DFT results

Calculations on V_C at the perfect screw dislocation core in SiC (silicon carbide) (space group #216) (Burgers vector 1/2⟨110⟩, line along ⟨110⟩, core structure: glide set, reconstructed with a double period, one defect per 12.3 Å of line) with HSE06 on r2SCAN geometries (remark: not checked against measurements) yield a most stable charge state at the dislocation core with the Fermi level at mid-gap of 2 e, an equilibrium charge state q in the bulk for EF = E_VBM + Eg/2 of 2 e, a core-site defect level (+2/+1) above bulk Ev of 1.12 eV, a core-site defect level (+1/0) above bulk Ev of 1.40 eV, a core-site defect level (0/-1) above bulk Ev of 2.12 eV and a (+2/+1) transition level above the bulk valence band maximum for the defect in bulk material of 1.75 eV.
Calculations on Si-H bond scission in Si(OSiH3)(SiH3)2-H by water, helped by NH3, in aqueous solution (cluster model of native silicon oxide) (3 further explicit waters, etchant at 1 mol/L, associative path) with PBE0-D3(BJ)/SMD//B3LYP-D4 (remark: this method missed its lab check; the change with temperature is unreliable) yield a log10 of the reaction rate per bond in 1/s from the Eyring equation at 80 °C with 1 M etchant of 2.8.
Calculations on zirconium at the silicon position next to an interstitial copper atom (Zr_Si–Cu_i) in α-quartz silicon dioxide (space group #154) (charge +2, spin 1/2, about C1 symmetry, nucleus: Zr with 4 O at 1.88 to 2.06 Å, part of the defect, 3.0 Å from the atom with the most spin) with HSE06 hybrid DFT (remark: hardly checked against measurements for such a metal; the isotropic part is numerically unsure by about 3 MHz; the isotropic part lacks core polarization) yield an isotropic component of the ⁹¹Zr hyperfine tensor of 4.19 MHz.
With PBEsol ΔSCF on r2SCAN+rVV10 geometries, we obtain for a Cl atom (bonded to Si, and to Ru of the surface; one of 2 alike) of intact adsorbed SiMeCl3 on bare Ru(0001) (coverage 0.99 per nm²) (remark: not checked against measurements; at best metastable, as a reacted form is lower) a core-level Cl 2p3/2 binding-energy shift (relative to Cl bonded to Si in gaseous SiMeCl3, after adding the adsorbate-free surface's work function) of -0.83 eV.
Calculations on a surface Hf atom (bonded to 6 O, and to N of the adsorbate; 0.8 Å below the adsorbate-free surface's top heavy atom) beside the adsorbed product of the step SiH2(NEt2)2 → SiH2(NEt2)* + NEt2* on bare m-HfO2(-111) surface (coverage 0.76 per nm²) with r2SCAN+rVV10 (remark: the product may have lower forms) yield a minimum Hf–O bond length of 2.11 Å, a maximum bond distance r_max(Hf–O) of 2.38 Å and a Hf–N(ads) bond length of 2.07 Å.
With LAK with a full core hole on r2SCAN geometries, we obtain for an O atom (neighbours Ga at 1.84 Å (which has 4 O), Zn at 1.97 Å (4 O), In at 2.08 Å (6 O)) in InGaZnO4 (amorphous, quench rate = 270 K/ps) (defect-free, quenched sample 6, 1 eV broadening, energy scale calibrated to ZnO's measured peak) (remark: not checked against measurements; a learned potential made the glass) a cross section at the 1st of 3 maxima in the O K-edge NEXAFS spectrum of 1.05 Mb, an oxygen K-edge photoabsorption cross section at peak 2 of 3 of 0.65 Mb and an absolute height of the 3rd of 3 oxygen K-edge absorption peaks of 0.60 Mb.
Calculations on gaseous IrH2F4 with ωB97M-V//ωB97X-D3(BJ) (remark: a species has a lower, rearranged form) yield a multiplicity of the most stable spin state of 2.
With DFT-LDA, we obtain for tetragonal ZrO2 in P42/nmc with La at 3.12% and Sc at 3.12% of the cation sites and O vacancies at 1.56% of the O sites for charge neutrality (stress-free, one quasi-random Zr30LaScO63 cell) (remark: the same calculation in r2SCAN+rVV10 missed its lab check) a tr(ε^S)/3 (static, relative) of 39.5, a smallest principal component of the clamped static dielectric tensor of 22.5, a middle eigenvalue of the static dielectric tensor at fixed strain of 46.3 and a maximum principal value of the clamped static dielectric tensor (constant strain) of 49.8.
With ωB97M-V/SMD//B3LYP-D4 with 12 explicit outer waters, we obtain for the electrode reaction [WO2Cl2(H2O)2](aq) + e⁻ → [WOCl2(OH)2(H2O)]⁻(aq) (remark: the method's mean absolute error on like measurements is 0.19 V) a standard redox potential (vs. SHE) of 0.01 V.
Calculations on the ligand transfer F* + SiHCl(CH3)2 → H* + SiFCl(CH3)2, which hands H to a top Zr atom (originally bonded to 5 F and 3 O) on fluorinated monoclinic ZrO2(-111), with 18.0 F per nm² (1.33 nm² cell) with RPBE//r2SCAN+rVV10 (remark: not checked against measurements; the product has a lower form; the starting site has a lower form; the surface is metastable, as it has a lower form) yield an energy of reaction between the separated reactants and the separated products of 0.78 eV and a product desorption energy of -0.27 eV.
With RPBE on r2SCAN+rVV10 geometries, we obtain for a short-circuited CoSi2(001)/Hf0.5Zr0.5O2(001)/CoSi2(001) capacitor with a ferroelectric Pca2_1 film and Si-terminated electrodes (8 cation planes thick, ordered alloy, fluorite-type CoSi2 strained to fit the film, abrupt single-domain model, polarization counted from cubic fluorite, with 1/2 H added for each outermost cation at its top interface, polarized toward the top interface) (remark: not checked against measurements; the electrode is strained by up to 5.1%) a change in the top electron barrier on going from the stoichiometric to the off-stoichiometric interface of -0.48 eV.
Calculations on C-substituted anatase TiO2 (1 C on Ti sites per 16 formula units) (stress-free, space group P1, the ideal anatase cell's axes a ≤ b) with GGA-PBEsol (remark: not checked against measurements; the cell is polar, so this may be a frozen ferroelectric's response; includes local shifts around the defects) yield an ionic polarization calculated from formal charges of 16.5 μC/cm².